Simulation summary

At the harmonic transition-state theory on r2SCAN+rVV10//rev-vdW-DF2 level, the reaction RhCl(CO)2* → Rh(CO)2* + Cl* on Rh(111) precovered with 6.0 CH3 per nm² (1.01 nm² cell) (remark: the same calculation in rev-vdW-DF2 missed its lab check on clean surfaces' barriers; the layer rearranges into a higher form than its reference, and a lower one may exist; the search may have missed a lower arrangement of the layer; any barrier to entering the layer is left out; the slab's lower magnetic state isn't used; may be too fast, as any rise to the separated fragments isn't counted) shows a log10 of the reactive sticking coefficient at 300 °C, neglecting site blocking by the layer of 0.0.